* aqueous Si(OH)2F-OSi(OH)3 + HF2⁻ reaction (Si–O cleavage, SiO2 cluster model), 2 further explicit waters, etchant at 1 mol/L, associative path: LC-ωPBE-D3(BJ)/SMD//B3LYP-D4 (remark: this method missed its lab check) Gibbs energy of the reactant complex relative to the separated reactants (25 °C) -9.1 kJ/mol, Gibbs energy of the first transition state relative to the separated reactants (Si-F forms, 25 °C) 21.3 kJ/mol, Gibbs energy of the intermediate relative to the separated reactants (adduct, 25 °C) 6.3 kJ/mol, Gibbs energy of the second transition state relative to the separated reactants (Si-O breaks and H transfer, 25 °C) 33.5 kJ/mol, Gibbs energy of the product complex relative to the separated reactants (25 °C) -7.3 kJ/mol
* wet-etch step in which H3PO4 in water breaks the W-O bond of the WO3 cluster model WO2(OH)-OWO2OH, 4 further explicit waters, etchant at 1 mol/L, a path on which the metal first binds the new group: PBE0-D3(BJ)/SMD//B3LYP-D4 (remark: this method missed its lab check; includes the metal's uptake of water; the metal may hold too few waters; forms with a further bridge, which can be much lower, were left out) Gibbs energy of the reactant complex relative to the separated reactants (25 °C) -38.7 kJ/mol, Gibbs energy of the first intermediate relative to the separated reactants (with the bond whole and a new group other than water on the metal, 25 °C) -7.2 kJ/mol, Gibbs energy of the second transition state relative to the separated reactants (H transfer, 25 °C) -14.4 kJ/mol, Gibbs energy of the second intermediate relative to the separated reactants (with the bond whole and a new group other than water on the metal, 25 °C) -32.0 kJ/mol, Gibbs energy of the third transition state relative to the separated reactants (H transfer, 25 °C) -17.4 kJ/mol, Gibbs energy of the third intermediate relative to the separated reactants (with the bond whole and a new group other than water on the metal, 25 °C) -21.1 kJ/mol